Within r2SCAN ΔSCF on r2SCAN+rVV10 geometries, an O atom (in C4H13HfN2O; bonded to H and Hf; accepting an H bond from O) of the adsorbed product of the step O-Hf(NMe2)3* + H2O → O-Hf(NMe2)2(OH)* + HNMe2 (earlier: Hf(NMe2)4 binds at O-H and loses NMe2 as HNMe2) on hydroxylated hexagonal La₂O₃(0001) (10.0 OH/nm²) (at a coverage of 0.83/nm²) (remark: its lab check passed, but had no case like this; one of several forms of this termination; the surface is metastable, as it has a lower form; the substrate's O line converged slowly; the product may have lower forms) is found to have an initial-state part of the O 1s shift (relative to the substrate's own line) of 0.54 eV. Within r2SCAN ΔSCF on r2SCAN+rVV10 geometries, an O atom (in HO2; bonded to O, and to 2 In of the surface) of the adsorbed product of the step OH* + H2O2 → OOH* + H2O on hydroxylated bixbyite In₂O₃(111) surface with 3.4 bridging OH groups per nm² (at a coverage of 0.56/nm²) (remark: not checked against measurements; the product may have lower forms) is found to have an initial-state part of the O 1s shift (relative to O bonded to H and O in gaseous H2O2) of -1.30 eV. A surface O atom (bonded to H and Si, and to Ga of the adsorbate; donating an H bond to O; 0.1 Å below the adsorbate-free surface's top heavy atom) beside the adsorbed product of the step O-GaCl2* + Sb(SiMe3)3 → O-GaCl(Sb(SiMe3)2)* + SiMe3Cl (earlier: GaCl3 monomer binds at O-H and loses Cl as HCl) on α-cristobalite SiO₂(101) slab with single (Q3) silanols at a coverage of 4.9 nm⁻² (at a coverage of 0.61/nm²) was studied in r2SCAN ΔSCF on r2SCAN+rVV10 geometries (remark: its lab check passed, but had no case like this; the product may have lower forms), where its initial-state part of the O 1s shift (relative to the substrate's own line) equals 1.40 eV. Within PBEsol ΔSCF on HSE06 geometries, an O atom (bonded to 3 Zr at 2.00 to 2.39 Å; 1.6 Å from the defect's centre; 2.0 Å into the amorphous ZrO2 from the interface) at an O vacancy (charge +1; spin moment 1 μB; 2.8 Å into the amorphous ZrO2 from the interface) in a stack of amorphous ZrO2 on amorphous SiO2 (remark: atoms' shifts narrowly missed their lab check; one small model of the interface; includes a wider rearrangement of the stack; atoms move off their sites) is found to have an initial-state part of the O 1s shift (relative to the mean line inside the amorphous ZrO2 without the defect) of -0.06 eV and a final-state (screening) part of the O 1s shift (relative to the mean line inside the amorphous ZrO2 without the defect) of -0.10 eV. Within PBEsol ΔSCF on HSE06 geometries, an O atom (bonded to 2 Si at 1.65 to 1.66 Å with an angle of 131°; 0.7 Å from the defect's centre; 3.3 Å into the amorphous Si2N2O from the interface) at an N vacancy (charge 0; spin moment 1 μB; 2.7 Å into the amorphous Si2N2O from the interface) in a stack of Si₂N₂O-covered Si(001) (remark: atoms' shifts narrowly missed their lab check; one small model of the interface; atoms move off their sites) is found to have an initial-state part of the O 1s shift (relative to the mean line inside the amorphous Si2N2O without the defect) of 0.41 eV and a final-state (screening) part of the O 1s shift (relative to the mean line inside the amorphous Si2N2O without the defect) of -0.38 eV. An O atom (bonded to 3 Hf at 2.02 to 2.09 Å; 2.5 Å from the defect's centre; 3.3 Å into the monoclinic HfO2 from the interface) at an O vacancy (charge -1; spin moment 1 μB; 2.5 Å into the monoclinic HfO2 from the interface) in a stack of monoclinic HfO2(001) on amorphous SiO2 was studied in PBEsol ΔSCF on HSE06 geometries (remark: atoms' shifts narrowly missed their lab check; one small model of the interface), where its initial-state part of the O 1s shift (relative to the mean line inside the monoclinic HfO2 without the defect) equals -0.46 eV and its final-state (screening) part of the O 1s shift (relative to the mean line inside the monoclinic HfO2 without the defect) equals -0.04 eV.